Simulation summary

Within r²SCAN, Pt9InGa2 (P4/mmm) is found to have a n(Pt 5d) per atom summed over filled states of 8.9, an occupied Pt 5d band center relative to the Fermi level of -3.33 eV, a n(In 5s) per atom summed over filled states of 1.2, an occupied In 5s band center relative to the Fermi level of -6.34 eV, a n(In 5p) per atom summed over filled states of 2.1 and an occupied In 5p band center relative to the Fermi level of -4.74 eV.

Cs6O6U (R-3) was studied in r²SCAN+rVV10, where its electron mass m* in the basal (ab) plane equals 41 m0.